DFT results

With PET-MAD-S 1.6 (machine-learned potential), we obtain for Sn4Cu3Au in P-3m1 an average volume per atom of 20 Å³/atom.

With PBEsol, we obtain for tetragonal Bi2O2Te in I4/mmm, tetragonal an average volume per atom of 20 Å³/atom.